Simulation summary

orthorhombic TiSiGe in Amm2, ε$_{biax}$ = -0.75% in the (010) plane | r2SCAN | density of states N(E) averaged over approximately E$_{F}$ ± 0.2 eV 0.247 states/eV per atom | E$_{strain}$ 1.379 meV atom⁻¹ | average in-plane stress (tensile positive) -1.922 GPa
Cu2CoSnS4 in I-42m | LDA (remark: not the ground state) | density of states N(E) averaged over approximately E$_{F}$ ± 0.2 eV 0.514 states/eV per atom | spin polarisation near the Fermi level -56.39 % | largest local magnetic moment (spin contribution) 1.894 Bohr magnetons
tetragonal Mn$_{2}$Fe$_{5}$In intermetallic in I4/mmm, same cell size and shape as Mn$_{2}$Fe$_{5}$Al | r2SCAN | density of states N(E) averaged over approximately E$_{F}$ ± 0.2 eV 0.622 states/eV per atom | spin polarisation near the Fermi level 3.31 % | largest local magnetic moment (spin contribution) 2.733 Bohr magnetons
hexagonal Sc$_{3}$RhPd$_{2}$Ga$_{3}$ intermetallic in P-62m | LAK | density of states N(E) averaged over approximately E$_{F}$ ± 0.2 eV 0.587 states/eV per atom
hexagonal Nb$_{5}$AlC$_{2}$ (niobium aluminum carbide) in P-6m2 | MN12-SX | density of states N(E) averaged over approximately E$_{F}$ ± 0.2 eV 0.409 states/eV per atom
cubic NaAc$_{2}$OsSe$_{6}$ (sodium actinium osmium selenide) in Fm-3m | HSE06 | density of states N(E) averaged over approximately E$_{F}$ ± 0.2 eV 0.799 states/eV per atom
orthorhombic V$_{2}$WSi$_{6}$ (vanadium tungsten silicide) in C222, uniaxial strain ∥ [001]: -1% | r²SCAN+SOC | density of states N(E) averaged over approximately E$_{F}$ ± 0.2 eV 0.394 states/eV per atom | E$_{strain}$ 1.596 meV atom⁻¹ | uniaxial stress σ (positive in tension) -4.488 GPa
PdTiNi2Ge2 in P-6m2, on the lattice of PdCoNi2Ge2 | PBEsol | density of states N(E) averaged over approximately E$_{F}$ ± 0.2 eV 0.668 states/eV per atom